Calculated properties

am-InGaZnO4, Ga atom (neighbours O at 1.84, 1.84 and 1.88 Å; nearest metal Zn at 2.93 Å; 1.91 Å from the defect) with the most spin in its sphere at an O vacancy (charge +1; the missing O was bonded to 1 In, 1 Ga and 2 Zn; nearest metals Ga at 1.9 Å, Zn at 2.3 Å, In at 2.4 Å, Zn at 2.4 Å and In at 3.6 Å); r2SCAN meta-GGA (remark: not checked against measurements; a learned potential made the glass; it may ionize in a larger cell; this method's Ga and In couplings were 30 to 70% too small in two measured radicals; the isotropic part lacks core polarization; this form is never the stable one in HSE06); isotropic component of the ⁶⁹Ga hyperfine coupling tensor: 2377 MHz; gallium-69 principal hyperfine value of least magnitude: 2308 MHz; gallium-69 principal hyperfine parameter A of intermediate magnitude: 2308 MHz; principal value of A(⁶⁹Ga) with the largest magnitude: 2515 MHz
am-Ga2O3, Ga atom (neighbours O at 1.85, 1.85, 1.86 and 1.89 Å; nearest metal Ga at 3.02 Å; 4.64 Å from the defect) at an O vacancy holding one H (charge 0; as H on metal; the missing O was bonded to 3 Ga; nearest metals Ga at 1.8 Å, Ga at 2.0 Å, Ga at 2.1 Å, Ga at 3.2 Å and Ga at 3.4 Å); HSE06 on r2SCAN geometries (remark: not checked against measurements; a learned potential made the glass; this method's Ga and In couplings were 30 to 70% too small in two measured radicals; the isotropic part lacks core polarization; this form is never the stable one in HSE06); isotropic component of the ⁶⁹Ga hyperfine coupling tensor: 44.2 MHz; gallium-69 principal hyperfine value of least magnitude: 42.0 MHz; gallium-69 principal hyperfine parameter A of intermediate magnitude: 42.2 MHz; principal value of A(⁶⁹Ga) with the largest magnitude: 48.3 MHz